Calculated properties

monoclinic Hg2Ni3O8Te [No. 13] by Boltzmann equation in r2SCAN+U (remark: without scattering by spins) => ratio of maximum to minimum directional lattice thermal conductivity at 300 K from the Boltzmann transport equation with r2SCAN+U 1.87, lattice thermal conductivity along the least conductive direction at 300 K (BTE, r2SCAN+U) 7.84 W m⁻¹ K⁻¹, average lattice thermal conductivity at 300 K from the Boltzmann transport equation with r2SCAN+U 10.65 W m⁻¹ K⁻¹
CaCrTi(PO4)3 [R3c] by Boltzmann equation in r2SCAN+U (remark: without scattering by spins) => ratio of maximum to minimum directional lattice thermal conductivity at 300 K from the Boltzmann transport equation with r2SCAN+U 1.12, lattice thermal conductivity κl along the lowest-conductivity direction, calculated with r²SCAN+U at 300 K 2.00 W m⁻¹ K⁻¹, average lattice thermal conductivity at 300 K from the Boltzmann transport equation with r2SCAN+U 2.11 W m⁻¹ K⁻¹
TiTaVO6 [Pc] by Boltzmann equation in r2SCAN+U (remark: without scattering by spins) => ratio of maximum to minimum directional lattice thermal conductivity at 300 K from the Boltzmann transport equation with r2SCAN+U 1.53, lattice thermal conductivity along the least conductive direction at 300 K (BTE, r2SCAN+U) 3.43 W m⁻¹ K⁻¹, isotropically averaged lattice contribution to the thermal conductivity at 300 K (DFT+U, r2SCAN functional) 4.31 W m⁻¹ K⁻¹
orthorhombic F6MgMnNi [No. 33] by Boltzmann equation in r2SCAN+U (remark: without scattering by spins) => ratio of maximum to minimum directional lattice thermal conductivity at 300 K from the Boltzmann transport equation with r2SCAN+U 1.38, lattice thermal conductivity along the least conductive direction at 300 K (BTE, r2SCAN+U) 4.14 W m⁻¹ K⁻¹, isotropically averaged lattice contribution to the thermal conductivity at 300 K (DFT+U, r2SCAN functional) 5.10 W m⁻¹ K⁻¹
Sr3CaMn2O8 [P4mm] by Boltzmann equation in r2SCAN+U (remark: without scattering by spins) => ratio of maximum to minimum directional lattice thermal conductivity at 300 K from the Boltzmann transport equation with r2SCAN+U 1.96, lattice thermal conductivity along the least conductive direction at 300 K (BTE, r2SCAN+U) 2.68 W m⁻¹ K⁻¹, isotropically averaged lattice contribution to the thermal conductivity at 300 K (DFT+U, r2SCAN functional) 4.39 W m⁻¹ K⁻¹
triclinic InMnO6Rb6 [No. 2] by Boltzmann equation in r2SCAN+U (remark: without scattering by spins) => ratio of maximum to minimum directional lattice thermal conductivity at 300 K from the Boltzmann transport equation with r2SCAN+U 1.66, lattice thermal conductivity along the least conductive direction at 300 K (BTE, r2SCAN+U) 0.55 W m⁻¹ K⁻¹, isotropically averaged lattice contribution to the thermal conductivity at 300 K (DFT+U, r2SCAN functional) 0.71 W m⁻¹ K⁻¹
orthorhombic F5Fe4O3 [No. 63] by Boltzmann equation in r2SCAN+U (remark: without scattering by spins) => ratio of maximum to minimum directional lattice thermal conductivity at 300 K from the Boltzmann transport equation with r2SCAN+U 1.41, lattice thermal conductivity along the least conductive direction at 300 K (BTE, r2SCAN+U) 5.86 W m⁻¹ K⁻¹, isotropically averaged lattice contribution to the thermal conductivity at 300 K (DFT+U, r2SCAN functional) 6.88 W m⁻¹ K⁻¹
monoclinic B2CoCrO6 [No. 13] by Boltzmann equation in r2SCAN+U (remark: without scattering by spins) => ratio of maximum to minimum directional lattice thermal conductivity at 300 K from the Boltzmann transport equation with r2SCAN+U 1.23, lattice thermal conductivity along the least conductive direction at 300 K (BTE, r2SCAN+U) 33.50 W m⁻¹ K⁻¹, isotropically averaged lattice contribution to the thermal conductivity at 300 K (DFT+U, r2SCAN functional) 38.2 W m⁻¹ K⁻¹
LuO3Ti perovskite by Boltzmann equation in r2SCAN+U (remark: without scattering by spins) => ratio of maximum to minimum directional lattice thermal conductivity at 300 K from the Boltzmann transport equation with r2SCAN+U 1.24, lattice thermal conductivity along the least conductive direction at 300 K (BTE, r2SCAN+U) 4.09 W m⁻¹ K⁻¹, isotropically averaged lattice contribution to the thermal conductivity at 300 K (DFT+U, r2SCAN functional) 4.49 W m⁻¹ K⁻¹
orthorhombic Ba3CdCo2O6 [No. 62] by Boltzmann equation in r2SCAN+U (remark: without scattering by spins) => ratio of maximum to minimum directional lattice thermal conductivity at 300 K from the Boltzmann transport equation with r2SCAN+U 1.46, lattice thermal conductivity along the least conductive direction at 300 K (BTE, r2SCAN+U) 1.30 W m⁻¹ K⁻¹, isotropically averaged lattice contribution to the thermal conductivity at 300 K (DFT+U, r2SCAN functional) 1.68 W m⁻¹ K⁻¹
monoclinic NiO3Pt [No. 12] by Boltzmann equation in r2SCAN+U (remark: without scattering by spins) => ratio of maximum to minimum directional lattice thermal conductivity at 300 K from the Boltzmann transport equation with r2SCAN+U 1.29, lattice thermal conductivity along the least conductive direction at 300 K (BTE, r2SCAN+U) 11.95 W m⁻¹ K⁻¹, isotropically averaged lattice contribution to the thermal conductivity at 300 K (DFT+U, r2SCAN functional) 14.2 W m⁻¹ K⁻¹
tetragonal manganese aluminate [No. 91] by Boltzmann equation in r2SCAN+U (remark: without scattering by spins) => ratio of maximum to minimum directional lattice thermal conductivity at 300 K from the Boltzmann transport equation with r2SCAN+U 1.10, lattice thermal conductivity κl along the lowest-conductivity direction, calculated with r²SCAN+U at 300 K 16.8 W m⁻¹ K⁻¹, average lattice thermal conductivity at 300 K from the Boltzmann transport equation with r2SCAN+U 17.30 W m⁻¹ K⁻¹
NiSn(BO3)2 [R-3] by Boltzmann equation in r2SCAN+U (remark: without scattering by spins) => ratio of maximum to minimum directional lattice thermal conductivity at 300 K from the Boltzmann transport equation with r2SCAN+U 1.25, lattice thermal conductivity along the least conductive direction at 300 K (BTE, r2SCAN+U) 14.60 W m⁻¹ K⁻¹, isotropically averaged lattice contribution to the thermal conductivity at 300 K (DFT+U, r2SCAN functional) 17.1 W m⁻¹ K⁻¹
Y2Cu2O5 [Pnma] by Boltzmann equation in r2SCAN+U (remark: without scattering by spins) => ratio of maximum to minimum directional lattice thermal conductivity at 300 K from the Boltzmann transport equation with r2SCAN+U 1.03, lattice thermal conductivity along the least conductive direction at 300 K (BTE, r2SCAN+U) 6.42 W m⁻¹ K⁻¹, average lattice thermal conductivity at 300 K from the Boltzmann transport equation with r2SCAN+U 6.52 W m⁻¹ K⁻¹
triclinic copper titanate [No. 2] by Boltzmann equation in r2SCAN+U (remark: without scattering by spins) => ratio of maximum to minimum directional lattice thermal conductivity at 300 K from the Boltzmann transport equation with r2SCAN+U 2.18, lattice thermal conductivity along the least conductive direction at 300 K (BTE, r2SCAN+U) 4.65 W m⁻¹ K⁻¹, isotropically averaged lattice contribution to the thermal conductivity at 300 K (DFT+U, r2SCAN functional) 8.10 W m⁻¹ K⁻¹
orthorhombic HfO3V [No. 63] by Boltzmann equation in r2SCAN+U (remark: without scattering by spins) => ratio of maximum to minimum directional lattice thermal conductivity at 300 K from the Boltzmann transport equation with r2SCAN+U 2.29, lattice thermal conductivity along the least conductive direction at 300 K (BTE, r2SCAN+U) 11.65 W m⁻¹ K⁻¹, isotropically averaged lattice contribution to the thermal conductivity at 300 K (DFT+U, r2SCAN functional) 19.9 W m⁻¹ K⁻¹